Computed values

With PBEsol on HSE06 geometries, we obtain for Ge on Al's site next to interstitial N in wurtzite AlN (space group P63mc) (charge -1, spin 1/2, about Cs symmetry, nucleus: Al with 4 N at 1.87 to 1.89 Å, 3.21 Å from the atom with the most spin, mean of 2 alike) (remark: this charge is never the stable one) a quadrupole coupling constant C_Q(²⁷Al) of 1.72 MHz and a site spin magnetisation (Voronoi-cell integration) of 0.011 electrons. With PBEsol on HSE06 geometries, we obtain for interstitial Mo in alpha-Al2O3 (space group R-3c) (charge +1, spin 1/2, about Ci symmetry, nucleus: Al with 6 O at 1.84 to 1.97 Å, 3.69 Å from the atom with the most spin, mean of 2 alike) a quadrupole coupling constant C_Q(²⁷Al) of -2.78 MHz and a site spin magnetisation (Voronoi-cell integration) of 0.003 electrons.